First-principles data

molybdenum (Im3̄m, No. 229), solute element Pd at the (110)-oriented free surface, surface: vicinal (5 4 1̄) (no reconstruction), step-edge direction: [11̄1], terrace width: 11.5 Å, coverage: 1 Pd per 8.1 Å of step by RPBE on rescaled PBEsol geometries (remark: the same calculation in r2SCAN+rVV10 missed its lab check) → E_terrace − E_step (total energies at the most stable site of each kind, positive if the step is preferred) 0.26 eV, step energy change Δβ per unit length (Pd moved from terrace to step) -32 meV/Å, log10 of the step-to-terrace site occupancy ratio (most stable site of each, dilute Boltzmann estimate at 25 °C) 4.4, log10 of the step-to-terrace site occupancy ratio (most stable site of each, dilute Boltzmann estimate at 200 °C) 2.8, log10 of the step-to-terrace site occupancy ratio (most stable site of each, dilute Boltzmann estimate at 400 °C) 2.0
tungsten (Im3̄m, No. 229), solute element Mo at the (110)-oriented free surface, surface: vicinal (5 4 1̄) (no reconstruction), step-edge direction: [11̄1], terrace width: 11.6 Å, coverage: 1 Mo per 8.2 Å of step by r2SCAN+rVV10 on rescaled PBEsol geometries (remark: this method missed its lab check) → E_terrace − E_step (total energies at the most stable site of each kind, positive if the step is preferred) 0.17 eV, step energy change Δβ per unit length (Mo moved from terrace to step) -20 meV/Å, log10 of the step-to-terrace site occupancy ratio (most stable site of each, dilute Boltzmann estimate at 25 °C) 2.8, log10 of the step-to-terrace site occupancy ratio (most stable site of each, dilute Boltzmann estimate at 200 °C) 1.8, log10 of the step-to-terrace site occupancy ratio (most stable site of each, dilute Boltzmann estimate at 400 °C) 1.2
copper (Fm3̄m, No. 225), atomic boron adsorbed on the (111) surface, unreconstructed, with the B step (close-packed, with a triangular microfacet), on the vicinal (332) surface with terraces 11.7 Å wide, one B per 7.6 Å of step by PBEsol (remark: the same calculation in r2SCAN+rVV10 missed its lab check) → E_terrace − E_step (total energies at the most stable site of each kind, positive if the step is preferred) 0.91 eV, step energy change Δβ per unit length (B moved from terrace to step) -120 meV/Å, log10 of the step-to-terrace site occupancy ratio (most stable site of each, dilute Boltzmann estimate at 25 °C) 15.3, log10 of the step-to-terrace site occupancy ratio (most stable site of each, dilute Boltzmann estimate at 200 °C) 9.6, log10 of the step-to-terrace site occupancy ratio (most stable site of each, dilute Boltzmann estimate at 400 °C) 6.8